With HSE, we obtain for BaTiO₃ (Amm2) (-3% equibiaxial strain in (001)) a computed smallest valence-to-conduction band gap at the same k-point of 4.200 eV. When unstrained BaTiO3 (tetragonal, P4mm) is measured, the smallest direct gap is 3.13 eV (single crystal, 298 K, from k^2 extrapolation, optical absorption edge).

With PBEsol+D3, we obtain for LiH₂OBr (Cmcm) a computed smallest valence-to-conduction band gap at the same k-point of 4.608 eV.